DFT results

Mg2O3Zn(001) (I4/mmm, #139), 12.7 Å slab by r2SCAN meta-GGA (remark: doubtful: it includes the strain energy of another functional's geometry) → γ_surf 1.07 J/m²
Al3As2GaPSb (Cm, #8) by PET-OMat-S (machine-learned potential) → E_f -0.36 eV/atom
2H-WTe2 (P63/mmc), sheet, 3 layers by rSCAN → valence band maximum below the vacuum level 4.81 eV
HfTiSi2 (P21/m), (010) surface, 7.4 Å film by DFT (PBE) → γ_surf 1.84 J/m²
Si (I41/amd), neutral O interstitial, under +1% of biaxial strain in the (001) plane, 32-atom cell, from the pure elements by DFT (PBE) (remark: doubtful) → defect formation energy -2.35 eV
D03 Fe3Ni(110), 7.9 Å slab by DFT-LDA → magnetic moment 2.15 μB per atom
C2GeSi5(11-20) (R3m, #160), 8.2 Å slab by DFT (PBEsol) → theoretical electronic band gap 0.00 eV
InGaO3 (R-3), (0001) surface, 18.8 Å film by vdW-DF-C09 (remark: doubtful: it includes the strain energy of another functional's geometry) → γ_surf 1.46 J/m²